Computed values

According to r²SCAN, Cu2 Lu1 Mg1 (Cmcm, orthorhombic) has a DOS within ~0.2 eV of E_F of 0.482 states/eV per atom and a relative energy E_rel (reference: Fm-3m structure) of 58.83 meV/atom.
According to r²SCAN, MnNi5Ga4 (P4/mmm) (at 10 GPa) has a lattice constant a of 2.856 Å, a unit-cell edge length c of 13.99 Å, a D_calc of 9.127 g cm⁻³, a mean nearest-neighbour (NN) spacing of 2.450 Å, a minimum first-shell distance around Ni of 2.436 Å and a longest Ni–neighbour distance in the first coordination sphere of 2.868 Å.
According to Stillinger-Weber (force field), ordered HgS0.2Te0.8 (Imm2, orthorhombic) (remark: without LO-TO splitting) has a top zone-centre optical mode of 326 1/cm.
According to DD-r²SCANH, Mg1 Mn1 O6 Te1 (P312, trigonal) (at 8 GPa) (remark: not the ground state) has a largest atomic spin magnetic moment of 2.878 μB.
According to r²SCAN, ordered Mg0.25Cd0.25Zn0.5O (R3m, rhombohedral) (-2% uniaxial strain along [0001]) has a lattice constant a of 3.312 Å, a unit-cell edge length c of 32.28 Å, a D_calc of 5.385 g cm⁻³, a mean nearest-neighbour (NN) spacing of 1.978 Å, a minimum first-shell distance around Mg of 1.949 Å and a longest Mg–neighbour distance in the first coordination sphere of 1.992 Å.
According to MACE-MPA-0 (machine-learned potential), C2 N2 Nb3 Ru1 (P3m1, trigonal) has a mean atomic volume of 11 A^3/atom.
According to HSE12s, a sheet of Cl2 Mg1 (-0.5% biaxial strain in its plane) (remark: without LO-TO splitting) has a top zone-centre optical mode of 407 1/cm.
At the HSEsol level, Cl6 O1 S1 Ti1 (P-1, triclinic) (-3% biaxial strain in the (001) plane, other dimensions held) shows a calculated direct band gap of 3.609 eV.